Within WC, rock-salt cesium chloride(110) (film 12.5 angstroms in thickness) is found to have an ionisation energy of 5.21 eV. As measured, CsCl (Pm-3m) has an ionisation energy of 7.71 eV (photoelectric threshold).
CrB-type zirconium monosilicide was studied in MACE-MPA-0 (machine-learned potential), where its formation enthalpy equals -0.94 eV atom⁻¹. As measured, ZrSi (phase not stated) has a formation enthalpy of -0.7747 eV/atom.
r-TiAl$_{2}$(001) (film 18.1 angstroms in thickness) was studied in SCAN (remark: doubtful: it includes the strain energy of another functional's geometry), where its surface energy σ equals 1.74 J m-2.
Phosphorus-site oxygen (site 1 of 2) in boron phosphide (space group #156) (substitution level 1/18) was studied in LDA (remark: doubtful: it includes the strain energy of another functional's geometry), where its substitution energy equals -0.47 eV.
Within revPBE+D3(BJ), Ag$_{2}$CuAl$_{2}$ (space group #71) is found to have an average DOS within approximately ±0.2 eV of the Fermi level of 0.296 states/eV per atom.
TiMoP$_{2}$(010) (space group #44) (film 6.6 angstroms in thickness) was studied in r²SCAN, where its mean nearest-neighbour distance equals 2.443 Å, its z$_{max}$ − z$_{min}$ of the slab's atomic positions equals 5.354 Å and its minimum atomic pair distance r$_{min}$ equals 2.362 Å.
Within HSE03, oxygen-site nitrogen (2-fold site) in kalsilite (KAlSiO$_{4}$) (space group #173) (with 12.5% nitrogen) is found to have a calculated largest gap near E$_{F}$ of 3.794 eV, a calculated E$_{gap}$ (HOMO-LUMO) of 0.587 eV, a net spin magnetisation per cell of 1 μB and a max. atomic spin moment m$_{s}$ of 0.579 μB.
GaScN$_{2}$(11$\bar{2}$0) (space group #160) (film 5.0 angstroms in thickness) was studied in PBE (remark: doubtful: it includes the strain energy of another functional's geometry), where its surface energy σ equals 1.43 J m-2.
Within PBEsol, chromium-site tungsten in Ti$_{2}$CrN$_{3}$ (space group #164) (substitution level 1/4) is found to have an average DOS within approximately ±0.4 eV of the Fermi level of 0.483 states/eV per atom, a DOS spin polarization near E$_{F}$ of 7.27 %, a net spin magnetisation per cell of 4.977 μB and a max. atomic spin moment m$_{s}$ of 1.841 μB.
Within PBE, alpha-molybdenum disilicide(001) (film 15.6 angstroms in thickness) is found to have an electron work function of 4.46 eV. In experiments on MoSi2 (I4/mmm), the work function is 4.73 eV.
Within PBE, molybdenum(001) (space group #229) (film 6.3 angstroms in thickness) (remark: doubtful: it includes the strain energy of another functional's geometry) is found to have a surface energy σ of 3.23 J m-2. Experiment gives Mo (Im-3m) a mean surface energy of 2.6 J/m².
A free-standing 2D crystal of ScBi$_{2}$SbTe$_{6}$ (space group #8) (2L) was studied in WC (remark: doubtful), where its ionisation energy equals 4.37 eV.
A free-standing 2D crystal of SnPtS$_{2}$Se$_{2}$ (space group #6) (1-layer slab) was studied in HSE06@PBE (remark: doubtful), where its conduction band minimum below the vacuum level equals 4.33 eV.
Within r²SCAN, the (111) surface of fluorite CdF2 (space group Fm-3m) (15.8 Å film) is found to have an ionisation energy of 8.60 eV. Experiment gives CdF2 (Fm-3m) an ionisation energy of 11.7 eV (photoemission threshold, Ar-sputtered and annealed surface, UPS).
Within PBE+D3(BJ), a neutral tellurium vacancy in TaWS$_{3}$Te (space group #156) (24-atom supercell) is found to have an average DOS within approximately ±0.4 eV of the Fermi level of 0.414 states/eV per atom.
Within WC, the (100) surface of PdSeS (space group Pca21) (8.8 Å film) is found to have an ionisation energy of 5.21 eV.